Si(001) with a Ti5Si3 overlayer, with Ca segregated at the interface by r2SCAN with HSE06 band edges (remark: this method failed its lab check) → n-type Schottky barrier 0.17 eV, p-type Schottky barrier 0.95 eV
cubic Au(111) on an InSe(0001) (P63/mmc) substrate by r2SCAN+rVV10 with HSE06 band edges (remark: this method failed a lab check: a barrier's change between two metals on one substrate) → n-type Schottky barrier -0.04 eV, p-type Schottky barrier 1.16 eV
cubic Bi2Ru2O7(100) on a HfO2(010) (Pbca) substrate by r2SCAN+rVV10 with HSE06 band edges (remark: this method failed a lab check: a barrier's change between two metals on one substrate) → n-type Schottky barrier 2.53 eV, p-type Schottky barrier 3.48 eV
cubic HfC(100) on a tetragonal AgInS2(110) substrate by r2SCAN+rVV10 with HSE06 band edges (remark: this method failed a lab check: a barrier's change between two metals on one substrate) → n-type Schottky barrier 0.43 eV, p-type Schottky barrier 1.02 eV
Ga(010) on Mg2SiO4(100) (olivine structure) by r2SCAN+rVV10 with HSE06 band edges → n-type Schottky barrier 3.03 eV
single-layer ZrS3 on a RuAl(110) electrode by r2SCAN+rVV10 with HSE06 band edges (remark: the sheet didn't stay whole; this method failed a lab check: a barrier's change between two contacts, against spectra) → n-type Schottky barrier 0.409 eV, p-type Schottky barrier 1.615 eV
VGe2 on 4H-SiC(0001) by r2SCAN with HSE06 band edges (remark: this method failed its lab check) → n-type Schottky barrier 1.38 eV, p-type Schottky barrier 1.75 eV
interface between Co(0001) and zinc blende-type BP(110) by r2SCAN+rVV10 with HSE06 band edges → n-type Schottky barrier 1.24 eV
Pm-3m Sc3InN(100) on P-3m1 BaMg2As2(10-11) by r2SCAN+rVV10 with HSE06 band edges (remark: this method failed a lab check: a barrier's change between two metals on one substrate) → n-type Schottky barrier 0.16 eV, p-type Schottky barrier 1.42 eV
GdSi on Si(001), with segregated Er by r2SCAN with HSE06 band edges (remark: this method failed its lab check; 4f levels left out) → n-type Schottky barrier 0.33 eV, p-type Schottky barrier 0.79 eV
ZnSe(001) with a Ti2Pd overlayer by r2SCAN with HSE06 band edges (remark: this method failed its lab check) → n-type Schottky barrier 0.72 eV, p-type Schottky barrier 1.57 eV
interface between Cr(110) and Ga2O3(0001) (corundum type) by r2SCAN+rVV10 with HSE06 band edges → n-type Schottky barrier 1.25 eV
N_Si substitutional impurity at the CoSi2(110)∥Si(110) interface, 1.59×10¹⁴ cm⁻² by DFT (r2SCAN) (remark: another sort of site lies lower; a lone dopant may differ; an idealized interface; this method failed its lab check) → n-type SBH 0.39 eV, φB,p 0.39 eV
Zn impurity at the Ga site of the ZrB2(0001)/GaN(0001) heterointerface, 2.85×10¹⁴ cm⁻² by DFT (r2SCAN) (remark: the cell has a built-in field; a lone dopant may differ; an idealized interface; this method failed its lab check on Si and Ge) → n-type SBH 1.16 eV, φB,p 1.19 eV
hexagonal Pd2Si(11-21) on a hexagonal AlN(11-20) substrate by r2SCAN+rVV10 with HSE06 band edges (remark: this method failed a lab check: a barrier's change between two metals on one substrate) → n-type Schottky barrier 2.94 eV, p-type Schottky barrier 2.71 eV
Pm-3m TmTl(100) on 4H SiC(11-20) by r2SCAN+rVV10 with HSE06 band edges (remark: this method failed a lab check: a barrier's change between two metals on one substrate; 4f levels left out) → n-type Schottky barrier 1.91 eV, p-type Schottky barrier 1.23 eV